Crystal, Space group, Case, Functional, Calculated band gap E_g [eV], experiment
CuAu-ordered CuInS2, P-4m2, +3% biaxial strain in the (100) plane, HSE06 hybrid DFT, 1.0, "unstrained CuInS2 (chalcopyrite, I-42d): band gap = 1.54 eV"
Cl1 I1, P2_1/c, -, HSE06+D3(BJ), 2.8, -
Fe1 Mn1 Zn4, P4/mmm, "+1.6% [100] uniaxial strain, lateral dimensions fixed", HSE06 hybrid DFT, 0.0, -
Ba2ZrPbO6, Fm-3m, -, DFT (PBEsol), 2.4, -
Cs1 Rh1 Se2, P-3m1, -, HSEsol, 1.8, -
Co1 Ni7 Ti4, P2/m, -, r2SCAN meta-GGA, 0.0, -
Bi1 Cl6 Mg1 Tl1, P312, -2.4% biaxial strain parallel to (11-20), HSE06 hybrid DFT, 4.5, -
Ag1 Y1, Pm-3m, -, mBEEF, 0.0, "band gap = 0 eV (B2 (CsCl type), a metal, no gap)"
Lu1 Nb1 O4, Cmcm, -, vdW-DF-C09, 4.1, -
Au3 Hf2, P4/nmm, lattice parameters set to Ti2Au3 values, HSE06 hybrid DFT, 0.0, -
ScAuTe2, R-3m, -, HSE06 hybrid DFT, 1.1, -
Ba1 Pt2 Zn4, I4/mmm, -, HSE03, 0.0, -
H2 Rb1 Si1, C2, -, HSE06 hybrid DFT, 2.9, -
Ge5 S4 Se2 Sn1, P-3m1, -, HISS, 0.3, -
Al3 Ni1 Rh1 Ru1, P4mm, -, r2SCAN+rVV10, 0.0, -
Co1 Mo1 Nb2, P4/mmm, "ε_[001] = +1.2%, uniaxial", DFT-LDA, 0.0, -